DFT results

compound  symmetry  method  optical reflectivity R at 450 nm [%]  optical reflectivity R at 550 nm [%]  optical reflectivity R at 633 nm [%]  optical reflectivity R at 650 nm [%]
CrAg8  I4/mmm  r²SCAN  74  77  83  84
VNb3B7  Cmcm  r²SCAN  52  58  59  60
Rh2PtSn  P4/mmm  r²SCAN  59  63  62  61
Au3Y  Pmmn  r²SCAN  48  60  65  64